Simulation summary

According to MACE-MPA-0 (machine-learned potential), CNO2Ta4 in #123 (remark: doubtful: it relaxed to a cell whose proportions differ from the given one's by over 8%) has a softest optical mode frequency at q = 0 (negative if unstable) of 28.32 1/cm. According to HSE06+D3, Br4C4S3 in #2 (ε_biax = -0.75% in the (010) plane) (remark: doubtful) has a directional harmonic mean hole mass ⟨1/mh*⟩⁻¹ of 3.385 m0. According to PET-OMat-S (machine-learned potential), NiCo5Ge3 in P63/mcm has a C44 of 32.30 GPa, a Poisson's ratio νH in the Hill approximation of 0.389, a longitudinal wave velocity of the polycrystalline aggregate of 5.269 km/s, a vt (polycrystal) of 2.248 km/s and a θD from elastic constants of 334.1 K. At the MACE-MPA-0 (machine-learned potential) level, CrHfPt6 in #123 shows a volume of 16 A^3/atom. At the LDA level, NiSi2P3 in Cm (Cm order) shows a calculated VBM–CBM gap of 0.0 eV. At the B3PW91 level, GeSbSe in #12 shows a calculated minimum direct band gap of 1.564 eV. At the PBEsol level, La12CoAuIn4 in P-62m (remark: without LO-TO splitting) shows an ω_max(Γ) of 136 1/cm. At the SevenNet-l3i5 (machine-learned potential) level, AgCl6Cs2Ir in #225 shows a formation energy from the elements of -1.1 eV atom⁻¹.